| Crystal | Functional | Remark | Result |
|---|---|---|---|
| amorphous Hf31Si25Al22Y22 oxide | r²SCAN+rVV10 | a learned potential made the glass; this method failed its lab check; its conductivities tend to be low | κ<sub>AF</sub>(300 K) 0.783 W/m·K; thermal diffusivity at 300 K 0.336 mm²/s |
| amorphous 40.4Bi<sub>2</sub>O<sub>3</sub>-35.1Al<sub>2</sub>O<sub>3</sub>-24.6TeO<sub>2</sub> (mol%) | r²SCAN+rVV10 | a learned potential made the glass; this method failed its lab check; its conductivities tend to be low | Allen-Feldman thermal conductivity at 600 K 0.634 W/m·K |
| amorphous Ge<sub>34</sub>Te<sub>39</sub>Se<sub>27</sub> | r²SCAN+rVV10 | a learned potential made the glass | mass density 4.937 g/cc; modulus of elasticity 20.016 GPa; average coordination number 2.700; mean bond distance 2.552 Å; per-atom formation energy -0.044 eV/atom |
| amorphous Mo41B40W19 | DFT (r2SCAN) | a learned potential made the glass | mass density 10.8 g/cc |